Computed values

gaseous SiF3Cl (name: chlorotrifluorosilane) was studied in binary-encounter-Bethe (BEB) theory on G0W0 levels//ωB97X-D3(BJ) (remark: not checked against measurements), where its electron energy at the peak of the ionization cross section equals 98 eV.

the aqueous cleavage of the Ge-Si bond of Ge(SiH3)3-SiH3 (a cluster model of SiGe) by acid hydrolysis with H3O⁺ (3 further explicit waters, etchant at 1 mol/L, dissociative path) was studied in ωB97M-V/SMD//B3LYP-D4 (remark: this method missed its lab check), where its electronic energy of the reactant complex relative to the separated reactants equals -22.8 kJ/mol, its electronic energy of the first transition state relative to the separated reactants (Ge-Si breaks and 2 H transfers) equals 163.2 kJ/mol, its electronic energy of the intermediate relative to the separated reactants (with the bond broken and nothing in its place) equals 101.8 kJ/mol, its electronic energy of the second transition state relative to the separated reactants (Ge-O forms) equals 122.3 kJ/mol and its electronic energy of the product complex relative to the separated reactants equals 2.6 kJ/mol.

Within r2SCAN, an extra In atom in amorphous LaAlO3 (charge +3, Fermi level at mid-gap, mean over cells' lowest sites) (remark: not checked against measurements; a learned potential made the glass) is found to have a solution energy (against bulk In) of 0.90 eV and a solution energy (against a free In atom) of -1.50 eV.

a shorted metal-ferroelectric-metal structure of Pca2_1 HfO2(001) with Mo(110) as top and bottom electrodes (8 cation planes thick, bcc Mo strained to fit the film, abrupt single-domain model, polarization counted from cubic fluorite, with 1/2 O added and 1/2 H added for each outermost cation at its top interface, polarized away from the top interface, at the interface that the polarization points toward) was studied in r²SCAN+rVV10 (remark: not checked against measurements), where its distance from the film's outermost cations to the electrode's first plane equals 2.58 Å, its buckling of the electrode's first plane equals 0.38 Å, its Bader charge of the nearer half of the electrode equals -0.28 e/nm², its mean Bader charge of the film's outermost O equals -1.26 e and its greatest height of the film's O beyond its outermost cations equals 0.85 Å.

Within DD-PBE0 + transition-state theory with r²SCAN prefactors, O_i in a-In-Ga-Zn-O (In:Ga:Zn = 2:1:3) (site-averaged value) (remark: a learned potential made the glass; not checked against measurements; it may sooner change its charge at some sites; a lower hop is often missed) is found to have a log10 of the lowest-barrier hop's rate per second (charge -2, the spare oxide ion moves on, at 100 °C) of -0.3, a log10 of the lowest-barrier hop's rate per second (charge -2, the spare oxide ion moves on, at 250 °C) of 3.5 and a log10 of the lowest-barrier hop's rate per second (charge -2, the spare oxide ion moves on, at 400 °C) of 5.6.

Within r²SCAN ΔSCF on r²SCAN+rVV10 geometries, an O atom (in CH3AlClO3; bonded to H and O; accepting an H bond from O, donating an H bond to Cl) of the adsorbed product of the step O-AlMeCl* + O3 → O-AlCl(CH2-OOOH)* (earlier: AlMe2Cl monomer binds at O-H and loses Me as CH4) on hydroxylated alpha-phase Al2O3 (0001) with 15.3 × 10¹⁴ bridging OH groups per cm² (surface coverage 0.73 nm⁻²) (remark: not checked against measurements; the product may have lower forms) is found to have an initial-state part of the O 1s shift (relative to O bonded to O in gaseous O3) of -2.69 eV.

Within B3LYP-D4/C-PCM, the fourth transition state in the aqueous oxidation of the Ge-Si bond of Ge(SiH3)(OH)2-SiH3 (a cluster model of SiGe) by H2O2 (no further explicit waters, etchant at 1 mol/L, multistep oxidation; at this point: Ge-O forms, O-O breaks and H transfer) is found to have a Ge-Si distance (bond to the leaving group) of 4.371 Å, a magnitude of the imaginary frequency of 489 cm-1, a Ge-O distance (forming bond) of 2.158 Å and an angle between the forming bond and the bond to the leaving group of 25 degrees.

HCl adsorption on the Ru/Si-terminated CsCl-type RuSi(110) surface bearing 8.2 Cl per nm² (A = 0.97 nm²) was studied in rev-vdW-DF2 (remark: the surface itself rearranges; the layer has a lower arrangement that the search missed; the search may have missed a lower arrangement of the layer), where its net Bader charge on the adsorbate equals -0.02 e, its work function change on adsorption equals 0.35 eV and its highest harmonic wavenumber of the adsorbate equals 2652 cm-1.

Within DD-RSH-CAM, substitutional Ti on the Ga site (Ti_Ga) in Ga3AlP4 (space group P-43m) (ordered alloy) (remark: this method missed its lab check) is found to have a highest stable charge of 1 e and a lowest stable charge of -1 e.

The band of the bend of OH bonded to Si (mixed with the Si-O stretch of OH bonded to Si; one mode per cell) at the reacting site before the step O-Hf(OMe)3* → O-HfH(OMe)2* + H2C=O (earlier: Hf(OMe)4 monomer binds at O-H and loses OMe as MeOH) on α-cristobalite SiO2(101) surface with 4.9 single silanol groups per nm² (simulation cell of 1.6 nm²) was studied in PBEsol (remark: not checked against measurements), where its infrared intensity (per cell, field normal to the surface) equals 2.6 km/mol.

Within r2SCAN, titanium monoaluminide (space group P4/mmm) (L1₀ lattice, pulled along [110], remaining stresses relaxed) (remark: past the first instability in r2SCAN) is found to have a true tensile stress (at 7.5% tensile strain) of 8.74 GPa, a true tensile stress (at 10% tensile strain) of 10.0 GPa, a true tensile stress (at 12.5% tensile strain) of 10.8 GPa, a true tensile stress (at 13.9% tensile strain) of 10.9 GPa, a true tensile stress (at 15% tensile strain) of 10.9 GPa and a true tensile stress (at 15.6% tensile strain) of 10.7 GPa.

Within r²SCAN-D4//ωB97X-D3(BJ), the gas-phase dissociative electron attachment e⁻ + La(OEt)3 → La(OEt)2⁻ + OEt (remark: not checked against measurements; a structure keeps a stray imaginary mode) is found to have a thermochemical threshold energy at 0 K of 3.88 eV.